LaAg2In (Fm-3m, No. 225), r2SCAN-optimized geometry by PBEsol + Boltzmann transport with a constant relaxation time (remark: the same calculation in r2SCAN missed its lab check on Hall coefficients for a constant mean free path; the lattice has imaginary phonons at 295 K in one or more functionals) → ordinary Hall coefficient R_0 in the weak-field limit at 295 K (negative for electron-like carriers) 0.230 ×10⁻¹⁰ m³/C
α-quartz SiO2 (P3221, No. 154), Mg_Si-P_Si associate, charge -1, atom: O with 1 P at 1.47 Å and 1 Mg at 1.97 Å, 1.5 Å from the defect by PBEsol ΔSCF on r²SCAN geometries (remark: such values missed their lab check) → O 1s core-level shift relative to the perfect crystal -1.15 eV
copper substituted for nickel at the (101) twin boundary in MnP-structured NiSi, one solute per 1.01 nm² of boundary area by PBEsol (remark: not checked against measurements; the fracture surfaces are metastable) → Rice-Wang change in work of separation per solute atom, solute at its most stable site on either fracture surface (negative if embrittling) -0.50 eV
gaseous BCl2(Me-amd), name: dichloro(N,N'-dimethylacetamidinato)borane by ωB97M-V//ωB97X-D3(BJ) → ΔE_relax (cation, neutral geometry → cation geometry) -0.33 eV
reaction Rh(CH2CHCH2)(CO)2(g) + 17/2 O3(g) → Rh(s) + 3 CO2(g) + 2 CO(g) + 17/2 O2(g) + 5/2 H2O(g) by rev-vdW-DF2 (remark: this method missed its lab check, putting depositions too far uphill) → reaction energy (electronic) -27.99 eV, free energy of reaction, ΔG_r, at 200 °C and a partial pressure of 1 bar for each gas -32.24 eV, free energy of reaction, ΔG_r, at 300 °C and a partial pressure of 1 bar for each gas -33.14 eV, free energy of reaction, ΔG_r, at 400 °C and a partial pressure of 1 bar for each gas -34.02 eV
F_i at the (131) twin in C54 TiSi2, areal solute density 1/0.73 nm⁻², indices referred to a cell with a < b < c by RPBE (remark: not checked against measurements) → Rice-Wang change in work of separation per solute atom, solute at its most stable site on either fracture surface (negative if embrittling) -3.82 eV
a-HfO2, one H2 molecule, one amorphous cell, at its Hf5O5 ring bottleneck, nearest atom 0.88 Å from the center in the gas-free matrix, minimum penetrant–matrix distance H–O 1.74 Å by r²SCAN on r²SCAN+rVV10 geometries (remark: not checked against measurements; a learned potential made the glass; bonds of the glass change; for the intact gas, which may also react with the glass) → permeation energy barrier ΔE_perm (top of the easiest pathway through the glass, with the free gas as zero) 1.37 eV, overall diffusion barrier along the optimal minimum-energy path (MEP) through the glass, referenced to the lowest-energy site 1.04 eV
β-Si3N4 (P63/m, No. 176), point defect Ti_Si, spin-polarized, total moment 1 μB at charge state -1 and 2 μB at charge state -2 by HSE06 (remark: such energies were too low in their lab check) → vertical excitation energy from the defect level to the CBM, initial charge state -2 1.16 eV, E_em^vert (h⁺ capture, initial q = -2) 4.60 eV
amorphous InGaZnO4 of low density (5.24 g/cm³), O atom (bonded to 2 In, 1 Ga and 1 Zn; 3.01 Å from the defect) at an O vacancy (charge 0; the missing O was bonded to 2 Ga and 1 Zn; nearest metals Zn at 1.4 Å, Ga at 1.7 Å, Ga at 2.8 Å, Ga at 3.6 Å and In at 3.7 Å) by LAK on r²SCAN geometries (remark: such values missed their lab check; a learned potential made the glass) → ¹⁷O QCC (C_Q) -2.60 MHz
gas-phase dissociative ionization e⁻ + InMe2Ph → InMePh + CH3⁺ + 2 e⁻ by ωB97M-V//ωB97X-D3(BJ) (remark: not checked against measurements) → minimum energy thermochemically required for the reaction at 0 K 12.52 eV
MeOH adsorbed on hydroxylated wurtzite ZnO(0001), with 5.6 bridging OH per nm², molecular adsorbate, areal density 0.92 nm⁻² by ωB97M-V//r²SCAN+rVV10 (remark: not checked against measurements; the slab has an unscreened polarization field; a bond of the surface opens) → adsorption energy, negative when adsorption is favourable -1.20 eV
Cu (Fm-3m, No. 225), solute element Ru at the (111)-oriented free surface, unreconstructed vicinal (332) surface, close-packed B-type steps (triangular microfacet), terrace width 11.7 Å, Ru adatom on the terrace, one per 7.6 Å of step length by PBEsol → vertical distance above the unrelaxed terrace plane 1.73 Å, shortest ruthenium-copper distance 2.34 Å
TaC (Fm-3m), randomly placed Cl atoms on C sites, 5.8 per 100 lattice sites, or 12% of the C sites, atoms at rest, averaged over directions by r²SCAN + Kubo-Greenwood on PBEsol geometries (remark: not checked against measurements) → residual resistivity ρ_0 76.6 uOhm cm, concentration-normalised residual resistivity of the defects 13 μΩ cm per % of sites
periclase (MgO), point defect B_O, defect charge +3, off-center B resembling an interstitial next to a vacancy, scattering by free carriers excluded, 1e20 defects per cm³ by HSE06 (partly with r²SCAN force constants) + T-matrix and Boltzmann transport (remark: the same calculation in r2SCAN missed its lab check on dopants that give free carriers; the defect's scattering is probably a little low) → lattice thermal conductivity κ_L at 200 K 49.5 W/(m·K), lattice thermal conductivity κ_L at 400 K 27.8 W/(m·K), lattice thermal conductivity κ_L at 600 K 19.3 W/(m·K)
Al3 Y1 (P63/mmc), chlorine-on-aluminum substitution by PBEsol + defect scattering theory (remark: not checked against measurements) → direction-averaged residual resistivity per atomic percent in the dilute limit 52.7 μΩ cm per at.%
vapor-phase conversion of MoO2F2 and AlCl3 into MoO2ClF and AlCl2F by exchange of ligands by ωB97X-D3(BJ) → r_Mo–Cl (new bond in product 1) 2.24 Å, MBO of the newly formed Mo–Cl bond in product 1 0.99, Hirshfeld stockholder charge on the first product's molybdenum atom 0.99 e, Al–F internuclear separation for the new bond in the second-listed product 1.64 Å, MBO(Al–F) for the new bond in the second product 1.15, net charge on Al in the second product from Hirshfeld population analysis 0.64 e